Calculated properties

compound; system; functional; remark; electric quadrupole coupling constant C_Q of the O-17 nucleus [MHz]
glassy InGaZnO4; "O atom (bonded to 1 In, 2 Ga and 1 Zn; to 1 In, 1 Ga and 1 Zn without the defect; 2.81 Å from the defect) at interstitial H (charge -1; as a hydroxyl; nearest metals Zn at 2.3 Å, Ga at 2.3 Å, Ga at 2.5 Å, Ga at 2.6 Å and Zn at 2.9 Å)"; LAK on r2SCAN geometries; "such values missed their lab check; a learned potential made the glass; it may ionize in a larger cell; metals trap two of the electrons, and in HSE06 such forms are almost never as stable as charge +1"; -2.04